First-principles data

DFT-PBE predicts that La2Y2Lu2O9 in P3m1 (+2.4% uniaxial strain along [0001], other dimensions held) has a theoretical band gap Eg of 3.59 eV. LDA (VWN) gives 1T-titanium diselenide (under 4 GPa pressure) a mean density of states in a window of roughly ±0.2 eV centred on EF of 0.332 states/eV per atom and a mean Fermi velocity ⟨vF⟩ of 4.658 10⁵ m/s. PET-OMat-S (machine-learned potential) gives RuGe in Pm-3m (remark: without LO-TO splitting) a maximum zone-center phonon frequency (no LO-TO splitting) of 157 1/cm. DFT-PBEsol predicts that GaIn₃O₆ in Pm, No. 6 has an electron effective mass of 0.15 m_0. DFT (LDA) predicts that Al2NP in P-6m2 (remark: without LO-TO splitting) has a maximum zone-center phonon frequency (no LO-TO splitting) of 752 1/cm. MACE-MPA-0+D3(BJ) (machine-learned potential) gives CdSSe₄ in Pmn2₁, No. 31 (-1.6% strain applied along the [100] axis) an average volume per atom of 31.2 Å³ per atom. DFT-PBE gives an isolated sheet of tin monoxide (SnO) (strained +1.6% along both in-plane axes) an electron affinity χ of 2.88 eV. DFT-PBE predicts that RuSn₂ in I4/mcm, No. 140 has a mean density of states in a window of roughly ±0.2 eV centred on EF of 0.661 states/eV per atom. DFT-r2SCAN predicts that half-Heusler YNiBi in F4̄3m, No. 216 (remark: without LO-TO splitting) has a maximum zone-center phonon frequency (no LO-TO splitting) of 181 1/cm. DFT (LDA) gives an isolated sheet of WSSe (remark: doubtful) an electron affinity χ of 4.19 eV. PBE+rVV10L predicts that potassium hexafluorocobaltate(III) (K₃CoF₆) in Fm3̄m, No. 225 has a mean density of states in a window of roughly ±0.2 eV centred on EF of 0.754 states/eV per atom, a spin polarization around the Fermi energy of -99.97 % and a maximum local spin moment of 3.108 μ_B. DFT-PBE gives ZnCdSSe in Pm (-1% uniaxial strain along [010]) an average volume per atom of 24.6 Å³ per atom.